First-principles data

| formula | space group | case | functional | remark | result | experiment |
|---|---|---|---|---|---|---|
| ScInS2 | P63/mmc, hexagonal | - | TM | - | electron effective mass 0.41 m_e | - |
| LiNbO3-type zinc metatitanate | R3c, rhombohedral | - | SevenNet-l3i5 (machine-learned potential) | - | formation energy -2.36 eV/atom | ZnTiO3 (R-3): formation enthalpy = -309.1 kcal/mol (298 K) |
| TiNbWRu | Pmmm | - | AM05 | - | density of states within about 0.2 eV of the Fermi level 0.574 states/eV per atom; mean Fermi velocity 4.820 10⁵ m/s | - |
| BaEu4Cd | P4/mmm, tetragonal | - | DFT (PBEsol) | - | density 6.339 g/cm³; mean distance to the nearest neighbour 3.553 Å; lattice constant a 3.899 Å; lattice constant c 14.78 Å; mean distance from the Cd site to its 12 nearest neighbours 3.503 Å | - |
| barium peroxide | Cmcm, orthorhombic | -3.6% uniaxial strain along [010], other dimensions held | DFT (PBEsol) | - | mean distance to the nearest neighbour 1.832 Å; shortest distance from O to its first shell of neighbours 1.469 Å; longest distance from O to its first shell of neighbours 1.469 Å | - |
| LaRhAl4Si2 | P4/mmm, tetragonal | - | DFT (r2SCAN) | - | density 4.645 g/cm³; mean distance to the nearest neighbour 2.550 Å; lattice constant a 4.254 Å; lattice constant c 8.017 Å; mean distance from the La site to its 16 nearest neighbours 3.319 Å | - |
| BaSrPtZn | R3m, rhombohedral | - | DFT (PBEsol) | - | elastic constant C33 23.89 GPa; elastic constant C44 5.02 GPa; Drude plasma energy (mean over directions) 2.456 eV; Drude plasma energy (in the basal plane) 2.463 eV; Drude plasma energy (along c) 2.441 eV; resistivity times mean free path, ρλ (mean over directions) 37.99 10⁻¹⁶ Ω m² | - |
| Ti3TaNb2W3Al3 | Imm2, orthorhombic | +2% biaxial strain in the (001) plane, other dimensions held | DFT (r2SCAN) | without LO-TO splitting | highest zone-center phonon 326 cm-1 | - |
| Ru2Co | P-62m | - | DFT (LDA) | - | density of states within about 0.2 eV of the Fermi level 1.142 states/eV per atom | - |
| TeSe3O8 | Ama2, orthorhombic | -3% uniaxial strain along [010], other dimensions held | rVV10 | - | lowest optical phonon at the zone centre (negative if imaginary) -34.37 cm⁻¹ | - |
| TiCoIrAl | Pmmm, orthorhombic | on the lattice of TiCoNiAl | HISS | - | calculated band gap 0.00 eV | - |
| LaBiO4 | C2/c, monoclinic | - | DFT (PBEsol) | - | lowest optical phonon at the zone centre (negative if imaginary) 91.69 cm⁻¹ | - |
| Mo6PtRh | Pm-3, cubic | - | BEEF-vdW | - | density of states within about 0.2 eV of the Fermi level 1.265 states/eV per atom | - |
| Tl3H2F | I4/mmm, tetragonal | on the lattice of K3H2F | rVV10 | - | density of states within about 0.2 eV of the Fermi level 0.115 states/eV per atom | - |
| Cs3RbBr4 | Cmmm | +3% uniaxial strain along [001] | hybrid DFT (HSE06) | - | calculated smallest direct gap 5.390 eV | - |
| Ti2Mo2Se5Te3 | P3m1 | - | rVV10 | - | volume 24.1 Å³/atom | - |
| 4H-silicon carbide | - | started as P63mc | DFT (PBEsol) | - | shear modulus (Hill average) 186.0 GPa; Young's modulus (Hill average) 436.1 GPa; elastic constant C11 496.8 GPa; elastic constant C12 113.5 GPa; elastic constant C13 57.29 GPa | Young's modulus = 435 GPa (mixed 4H and 6H, ceramic, 1.5 wt% C added, about 0.6 wt% O in powder), C11 = 507 GPa (4H, 298 K, Brillouin scattering), C12 = 95 GPa (hexagonal (4H, 6H), single crystal, one value given for both 4H and 6H), C13 = 52 GPa (4H, 300 K); SiC (alpha, P63mc): shear modulus = 186 GPa (293 K) |
| In3GaAlN5 | R3m, rhombohedral | -1.5% biaxial strain in the (10-10) plane | GW (G0W0@HSE06) | - | calculated band gap 1.32 eV | - |
| Ag4Zn2InGa | Cmmm, orthorhombic | +0.75% uniaxial strain along [001] | hybrid DFT (HSE06) | - | calculated band gap 0.00 eV | - |
| HfCu | P4/nmm, tetragonal | on the lattice of HfPd | DFT (PBEsol) | - | lowest optical phonon at the zone centre (negative if imaginary) 107.1 cm⁻¹ | - |
| In2Al2PSb3 | R3m, rhombohedral | on the lattice of In2Ga2PSb3 | DFT (PBEsol) | without LO-TO splitting | highest zone-center phonon 414 cm-1 | - |
| MnFeNiGa | F-43m, cubic | at 10 GPa | DFT (r2SCAN) | - | density of states within about 0.2 eV of the Fermi level 0.517 states/eV per atom; mean Fermi velocity 2.074 10⁵ m/s; spin polarisation near the Fermi level 72.77 %; largest spin moment on one atom 3.049 μB | - |
| Ag3Pd5Ni2 | Pm, monoclinic | - | hybrid DFT (HSE06) | - | magnetic moment 0.29 μB/atom | - |
| VPd2Au | P4/mmm | +1.5% uniaxial strain along [100], other dimensions held | rSCAN | - | calculated band gap 0.00 eV | - |